First-principles data

Calculations on an unsupported (001) nanosheet comprising 6 cationic layers of orthorhombic Pca21-HfO2 (bulk P ∥ c, 2 HF/face taken up in a 26 Å² cell, P+ and P− faces as cut) with r2SCAN+rVV10 (remark: not checked against measurements; the film left that phase as it relaxed, and what it became depends on the search) yield an average Bader charge per cation in cation layer 1 from the P+ surface of 2.71 e, an average Bader charge per cation in cation layer 2 from the P+ surface of 2.65 e, an average Bader charge per cation in cation layer 3 from the P+ surface of 2.65 e, an average Bader charge per cation in cation layer 4 from the P+ surface of 2.65 e, an average Bader charge per cation in cation layer 5 from the P+ surface of 2.65 e and an average Bader charge per cation in cation layer 6 from the P+ surface of 2.71 e.